r²SCAN+rVV10 predicts that C16H15FN2Pd (space group C2/c) has an effective electron mass at 9° to the a* axis of 8.2 mₑ, a conduction-band effective mass at 9° from the c axis of 11 mₑ and an electron effective mass along [010] of 12 mₑ.
r²SCAN+rVV10 gives Br4K2Sr (space group Pbam) a m_e*[001] of 0.37 mₑ, an electron mass parallel to the a-axis of 0.40 mₑ and an electron effective mass along [010] of 0.43 mₑ.
r2SCAN meta-GGA predicts that SrYAuS3 (space group Cmcm) has an electron mass parallel to the a-axis of 0.48 mₑ, an electron effective mass along [010] of 0.80 mₑ and a m_e*[001] of 0.80 mₑ.
r²SCAN+rVV10 predicts that RbNaAgP (space group P21/m) has an electron effective mass along [010] of 0.13 mₑ, an electron mass 15° off the a-axis of 0.69 mₑ and an effective mass of electrons at an angle of 15° to the normal of the ab plane of 0.78 mₑ.
r²SCAN+rVV10 gives CuBr2 (copper dibromide) (space group C2/m) an effective electron mass at 30° to the a* axis of 1.3 mₑ and an electron effective mass along [010] of 3.8 mₑ.
r2SCAN meta-GGA gives KNaO (space group P4/nmm) an effective mass of conduction electrons within the a–b plane of 0.38 mₑ and a m_e*[001] of 0.41 mₑ.
r²SCAN+rVV10 predicts that CsCuO2Rb4Se (space group P4/mmm) has an effective mass of conduction electrons within the a–b plane of 1.4 mₑ and a m_e*[001] of 0.53 mₑ.
r²SCAN+rVV10 predicts that Ho2PuS6Tl3 (space group C2/m) has an electron mass parallel to the a-axis of 8.5 mₑ and an electron effective mass along [010] of 21 mₑ.
r²SCAN+rVV10 predicts that BrSrTeTl (space group R3m) has an effective mass of conduction electrons within the a–b plane of 0.26 mₑ and a m_e*[001] of 0.48 mₑ.
r2SCAN meta-GGA gives Rb2(AsF6)Br (space group C2/m) an electron effective mass along [010] of 0.88 mₑ, an effective electron mass at 11° to the a* axis of 0.96 mₑ and a conduction-band effective mass at 11° from the c axis of 1.1 mₑ.
r²SCAN+rVV10 predicts that Ag2Se4SnSr (space group I222) has an electron mass parallel to the a-axis of 0.18 mₑ, an electron effective mass along [010] of 0.30 mₑ and a m_e*[001] of 0.44 mₑ.
r²SCAN+rVV10 gives HgU2I6 (space group P-31m) an effective mass of conduction electrons within the a–b plane of 3.9 mₑ and a m_e*[001] of 7.6 mₑ.